formula, system, method, remark, result
crystalline SiGe (F-43m) containing 6.25 In_Si impurities per hundred Si sites (1.5×10²¹ cm⁻³), "periodically doped ordered alloy, neutral impurities, r2SCAN cell parameters from before doping, excluding SOC", r2SCAN, not checked against measurements, L-valley energy relative to the conduction band minimum in the undoped host 0.421 eV
crystalline GaAs (F-43m) containing 6.25 Ge_As impurities per hundred As sites (1.4×10²¹ cm⁻³), "neutral dopants on a regular lattice, r2SCAN cell of the dopant-free crystal, SOC off", HSE06 on r2SCAN geometries, not checked against measurements, L-valley energy relative to the conduction band minimum in the undoped host 0.414 eV; conduction valley shift (EL − Ec)_doped − (EL − Ec)_undoped -0.046 eV